Calculated properties

free-standing Hf0.5Zr0.5O2 slab (parent phase: polar orthorhombic Pca21, orientation: (011), cation layers: 8), polarization along the c axis, alternating Hf/Zr layers, coverage of 1 HF per 37 Å² on each surface / LDA on r2SCAN+rVV10 geometries (remark: not checked against measurements; includes the effect of the field from its faces' net charge; the bare film is only metastable; it may have no barrier to the lower form; only metastable) / adsorption energy per HF relative to the bare film (negative if favorable) -2.648 eV
AlSc (space group Pm-3m), vanadium-for-aluminum substitution, rich limits from the elemental reference phases or the onset of spontaneous vacancy formation, neglecting secondary compound phases / optB86b-vdW on r2SCAN geometries (remark: not checked against measurements) / V impurity formation energy in the Sc-rich limit, referenced to bulk V -0.12 eV / V impurity formation energy in the Al-rich limit, referenced to bulk V 0.83 eV
reaction ZrCl2* → ZrCl* + Cl* on Al-terminated D023-ZrAl3(110) / harmonic transition-state theory on rev-vdW-DF2 (remark: this method missed its lab check on barriers) / log10(kf/s⁻¹) at 200 °C 5.1 / log10(kf/s⁻¹) at 300 °C 6.4 / log10(kf/s⁻¹) at 400 °C 7.3 / log10 of the reverse reaction rate per site in s⁻¹ at unit coverages and 300 °C 7.6
corundum (aluminium oxide), Ga_Al–V_Al center, charge -2, spin 1/2, about C1 symmetry, nucleus: Al with 6 O at 1.83 to 1.96 Å, 1.86 Å from the atom with the most spin / PBEsol on HSE06 geometries (remark: the isotropic part lacks core polarization) / isotropic component of the aluminum-27 hyperfine interaction -19.1 MHz / axial part b of the aluminum-27 hyperfine interaction (A∥ = A_iso + 2b) 0.92 MHz
N3Nb4 (space group I4/mmm), F_i, other low-energy F position, 6 Nb + 5 N coordination, distance to nearest ideal Nb site 1.90 Å / r2SCAN / Bader charge on F -0.87 e / V_Bader(F) 9.1 Å^3
gas-phase abstraction Ru(cod)(CO)3 + NH2 → Ru(cyclo[CH2CH2CHCHCH2CHCHCH])(CO)3 + NH3, cod: 1,5-cyclooctadiene / transition-state theory with Eckart tunneling on PW6B95-D3(BJ)//ωB97X-D3(BJ) (remark: not checked against measurements) / log10 of the high-pressure-limit rate constant (cm³ molecule⁻¹ s⁻¹) at 100 °C -13.7 / log10 of the high-pressure-limit rate constant (cm³ molecule⁻¹ s⁻¹) at 200 °C -13.6 / log10 of the high-pressure-limit rate constant (cm³ molecule⁻¹ s⁻¹) at 300 °C -13.5 / log10 of the high-pressure-limit rate constant (cm³ molecule⁻¹ s⁻¹) at 400 °C -13.4
0.25 ML O(hcp)/Ru(0001)-(2×2), Cl atom (in Cl3Si; bonded to Si, and to Ru of the surface; one of 4 alike) of the adsorbed product of the step Si2Cl6 → SiCl3* + SiCl3* (SiCl3 = trichlorosilyl), surface coverage 0.99 nm⁻² / r2SCAN+rVV10 (remark: the product may have lower forms) / chlorine–silicon bond length 2.11 Å / d(Cl–Ru_surf) 2.67 Å / height along the surface normal, measured from the adsorbate-free slab's topmost heavy atom 1.5 Å
monoclinic hafnium dioxide, La_Hf–Nb_Hf center, charge +2, spin 1, about C1 symmetry, nucleus: O with 3 Hf at 2.13 to 2.16 Å, 1 O at 2.36 Å and 1 La at 2.37 Å, 2.36 Å from the atom with the most spin / HSE06 / ¹⁷O HFC principal value Aii (lowest in magnitude) 1.59 MHz / ¹⁷O A-tensor eigenvalue of intermediate magnitude 1.77 MHz / principal component of A(¹⁷O) with the largest absolute value -14.4 MHz / core spin-polarisation contribution to A_iso(¹⁷O) 4.40 MHz
the reaction Ti(C6H6)2* → Ti(cyclo[CCHCHCHCHCH])(C6H6)* + H* on N/Ti-terminated TiN(100) / harmonic transition-state theory on optB88-vdW//rev-vdW-DF2 (remark: the same calculation in rev-vdW-DF2 missed its lab check on barriers; the barrier may be too low, as DFT didn't follow the whole path) / log10(kf/s⁻¹) at 200 °C 3.3 / log10(kf/s⁻¹) at 300 °C 5.0 / log10(kf/s⁻¹) at 400 °C 6.1 / log10 of the reverse reaction rate per site in s⁻¹ at unit coverages and 300 °C 2.9 / log10 of the reactive sticking coefficient at 300 °C -2.8
a-In-Ga-O (cation ratio In:Ga = 1:5), O atom (bonded to 1 In and 2 Ga; 2.78 Å from the defect) at an O vacancy holding one H (charge -1; as H on metal; the missing O was bonded to 1 In and 2 Ga; nearest metals Ga at 1.7 Å, In at 1.8 Å, Ga at 2.2 Å, Ga at 3.2 Å and Ga at 3.3 Å) / r2SCAN (remark: not checked against measurements; a learned potential made the glass; metals trap two of the electrons, and in HSE06 such forms are almost never as stable as charge +1; without the cell's charged background, about 0.2 eV higher per unit of positive charge; with the core hole its sign may differ) / initial-state contribution to the O 1s binding energy shift from the average over O atoms in the defect-free film 0.58 eV / initial-state contribution to the O 1s binding energy shift, referenced to the same atom with no defect present 0.03 eV
zinc-blende ZnS(110) slab bearing two intact H2S, one SH and one H for every three surface Zn atoms, band of the symmetric C-H stretch of CH3 bonded to Si (3 modes per cell) at the reacting site after the step S-H* + SiMe3(NMe2) → S-SiMe3* + HNMe2, supercell cross-section 1.2 nm² / PBEsol (remark: not checked against measurements; the product may have lower forms; rough, from few k-points) / in-plane IR intensity per cell (x + y) 4.1 km/mol
ZnEt2 adsorbed on bare tetragonal SrTiO3(001), SrO-ended, intact molecule, surface coverage 0.83 nm^-2 / RPBE-D3//r2SCAN+rVV10 (remark: not checked against measurements; the real surface's reconstruction is left out) / binding energy to the surface (negative if bound) -1.24 eV
aqueous Si(OSiH3)3-OH + H3PO4 + H3O⁺ reaction (Si–O cleavage, SiO2 cluster model), 3 extra explicit H2O, [preassociated etchant] = 1 M, associative mechanism / ωB97M-V/SMD//B3LYP-D4 (remark: this method missed its lab check) / ΔG‡(25 °C, largest rise from reactants or any earlier minimum) 67.6 kJ/mol / per-bond log10 TST rate (rate in s⁻¹) for 1 M preassociated etchant at T = 25 °C 1.0
reaction Ti(C6H6)2(g) + 3 AlH3(N(CH3)3)(g) → Al3Ti(s) + C6H6(g) + 3 N(CH3)3(g) + CH3CH2CH3(g) + 5/4 C2H4(g) + 1/2 CH4(g) / ωB97M(2) with measured sublimation enthalpies and rev-vdW-DF2's formation energy of the solid (remark: the same calculation in ωB97M-V missed its lab check) / enthalpy of reaction at 298 K -2.89 eV
P-4m2 phase of InAlP2 with carbon substituted for 3.12% of its indium atoms (3.4×10²⁰ dopants per cm³), ordered alloy, neutral dopants (periodic supercell), pristine r2SCAN lattice, site symmetry Cs, spin-orbit coupling excluded / r2SCAN (remark: not checked against measurements; another form is close in energy, and other methods may prefer it) / energy of the electron valley a fraction 0.21 from Γ toward Z, referenced to the CBM, undoped host 0.134 eV / Δ(E_valley − E_CBM) on doping for the conduction valley at fraction 0.21 from Γ toward Z -0.023 eV / EC,R − E_CBM (undoped host) 0.267 eV / Δ(ER − E_CBM) of the conduction valley at R on doping -0.001 eV
hydroxylated wurtzite ZnO(0001) surface with 5.6 OH per nm² in bridge sites, surface O atom (bonded to H and Zn, and to In of the adsorbate; donating an H bond to O; 0.6 Å above the adsorbate-free surface's top heavy atom) beside the adsorbed product of the step O-H* + InMe2(dmp) → O-InMe(dmp)* + CH4 (dmp = 3-dimethylaminopropyl), surface coverage 0.92 nm⁻² / r2SCAN on r2SCAN+rVV10 geometries (remark: the slab has an unscreened polarization field; the product may have lower forms) / atoms-in-molecules (AIM) charge on O in the ground state -1.34 e / atoms-in-molecules (AIM) charge on O with the core vacancy present and its charge counted -0.84 e
amorphous 1:3:6 indium-gallium-zinc oxide, O atom (bonded to 2 Ga and 1 Zn; 3.32 Å from the defect) at an O vacancy (charge +2; the missing O was bonded to 2 Ga and 2 Zn; nearest metals Zn at 2.1 Å, Ga at 2.5 Å, Zn at 2.5 Å, Ga at 3.3 Å and Ga at 3.3 Å) / r2SCAN (remark: not checked against measurements; a learned potential made the glass; includes a lasting rearrangement of the glass; without the cell's charged background, about 0.2 eV higher per unit of positive charge; with the core hole its sign may differ) / initial-state contribution to the O 1s binding energy shift from the average over O atoms in the defect-free film 0.36 eV / initial-state contribution to the O 1s binding energy shift, referenced to the same atom with no defect present -0.24 eV
(101) surface of α-cristobalite SiO2 with 4.9 Q³ silanols/nm², band of the C-C stretch of CH bonded to two C and Zr (mixed with the bend of CH bonded to two C and Zr; the higher in wavenumber of 2 such; 2 modes per cell) at the reacting site after the step O-SiMe3* + ZrCp(NMe2)3 → O-Zr(C5H5)(NMe2)2* + SiMe3(NMe2) (earlier: SiMe3(NMe2) binds at O-H and loses NMe2 as HNMe2), supercell cross-section 1.6 nm² / r2SCAN+rVV10 (remark: not checked against measurements; the product may have lower forms) / IR intensity per cell from the dynamic dipole normal to the surface 0.1 km/mol
Si(111), with one H on each top Si atom, ordered monolayer of the alkene C13H27N (Si-H* + R-CH=CH2 → Si-CH2CH2R*, R = 11-aminoundecyl), 3.13 molecules per nm², 2 per cell / r2SCAN+rVV10 on rev-vdW-DF2 geometries (remark: this kind of calculation missed its lab check; such changes were mostly too negative) / ΔΦ (vacuum level shift, no band bending) -1.39 eV
initially bare WO3(001) (monoclinic phase) + 5.5 HCl/nm² adsorbed, 1.08 nm^2 surface supercell / r2SCAN+rVV10 (remark: from a provisional projection) / back-bond strength as mean ICOHP before modification, W–O bonds that stay intact at surface W bonding to 1 added Cl -7.01 eV / mean ICOHP of the intact W–O back bonds after modification, for surface W bonded to 1 added Cl -7.10 eV
bixbyite In2O3 (space group Ia-3), interstitial N, net spin 1 μB at charge +2 and 2 μB at charge +1 / HSE06 (remark: one vibration describes it poorly; such values missed their lab check) / effective phonon energy ħΩ in charge state +2, along the +2/+1 configuration coordinate 73 meV / effective phonon energy ħΩ in charge state +1, along the +2/+1 configuration coordinate 56 meV
Si2N2O (space group Cmc21), Co on Si's site, charge -2, spin 3/2, about C1 symmetry, nucleus: Co with 1 O at 1.87 Å and 3 N at 1.95 to 1.96 Å, part of the defect and with the most spin / PBEsol on HSE06 geometries / integrated spin magnetization in the atom's Voronoi volume 2.454 electrons
gold at the coincidence boundary joining the (110) planes of molybdenum and body-centred cubic tantalum, Γ = 1/0.63 atoms/nm², 9:8 interface supercell, twisted by 19.5°, Ta lattice strained 1.1% and 1.1% / PBEsol (remark: the same calculation in r2SCAN missed its lab check; an idealized interface, with no sites tried inside the Ta; an atom of the conductor has entered the other material) / Rice-Wang change in work of separation per solute atom, solute on the Mo fracture surface (negative if embrittling) -1.80 eV
amorphous 5:1:6 indium-gallium-zinc oxide, In atom (bonded to 6 O; 3.61 Å from the defect) at an O vacancy holding one H (charge -1; as H on metal; the missing O was bonded to 1 In and 2 Zn; nearest metals Zn at 1.9 Å, Zn at 2.0 Å, In at 2.4 Å, In at 2.7 Å and Zn at 2.8 Å) / r2SCAN (remark: not checked against measurements; a learned potential made the glass; metals trap two of the electrons, and in HSE06 such forms are almost never as stable as charge +1; without the cell's charged background, about 0.2 eV higher per unit of positive charge; with the core hole its sign may differ) / initial-state contribution to the In 1s binding energy shift from the average over In atoms in the defect-free film -0.05 eV / initial-state contribution to the In 1s binding energy shift, referenced to the same atom with no defect present 0.07 eV